Computed values

ZnGa2SiAs4 (space group I-42m) | LDA | electron effective mass: 0.05 m₀
ordered Sn0.5Ge0.5B2O3F2 (space group Cm) | r2SCAN+rVV10 (remark: doubtful) | electron effective mass: 1.41 m₀
ordered Sr2Ta1.5Nb0.5O7 (space group Amm2) | r2SCAN | electron effective mass: 0.70 m₀
Pd3NiS4 (space group P42/m) | r2SCAN (remark: doubtful: the gap is so narrow that the bands may be inverted) | electron effective mass: 0.57 m₀
γ-palladium(II) chloride | rVV10 | electron effective mass: 0.63 m₀
InBiTe2 (space group R3m) | HSE06 (remark: doubtful) | electron effective mass: 0.22 m₀
ordered W0.5Mo0.5Te2 (space group Cmm2) | rVV10 | electron effective mass: 0.62 m₀
Th2S2SeH2 (space group R-3m), 2D slab, number of layers: 2 | TASK | electron effective mass: 0.83 m₀
H6Cd2SeSBr6 (space group P1) | rev-vdW-DF2 | electron effective mass: 0.28 m₀
ordered In0.5Ga0.5S0.5Te0.5 (space group R3m), 2D slab, 1-layer | HSE06+D3 | electron effective mass: 0.20 m₀
ordered Cu2Zn0.5Cd0.5GeSSe3 (space group Cm) | r2SCAN (remark: doubtful: the gap is so narrow that the bands may be inverted) | electron effective mass: 0.06 m₀
Li4ZnN2 (space group R-3m) | mBEEF | electron effective mass: 0.65 m₀
AcScTeO6 (space group P312) | r2SCAN+rVV10 | electron effective mass: 0.52 m₀
PbO (space group P63mc), sheet, 1 layer | vdW-DF-cx | electron effective mass: 0.59 m₀
GaAlSe3 (space group C2/m), sheet, 1 layer | r2SCAN+D3(BJ) (remark: doubtful) | electron effective mass: 0.67 m₀
Pt3SeS5 (space group Cm) | rev-vdW-DF2 (remark: doubtful) | electron effective mass: 0.27 m₀
ordered Na0.25Li0.75CN (space group Pm) | v2-sregTM | electron effective mass: 1.65 m₀
bismuth telluride (space group R3m), 2D slab, 1-layer | HSE06+D3 | electron effective mass: 0.10 m₀
LaCu2InO4 (space group P-3m1) | BLYP+D3 | electron effective mass: 0.42 m₀
ordered HfS0.5Se1.5 (space group Pmn21), 2D slab, number of layers: 2 | HSE06+D3 | electron effective mass: 0.36 m₀
BaGa2Te4 (space group Cccm) | PBEsol | electron effective mass: 0.22 m₀
ordered In0.25Ga0.75Se (space group P2/m) | HSE06+D3 | electron effective mass: 0.15 m₀
SrSn2Te3 (space group Pmc21) | r2SCAN | electron effective mass: 0.19 m₀
Sn2ZnO3 (space group Pmmn) | r2SCAN+D3(BJ) | electron effective mass: 0.40 m₀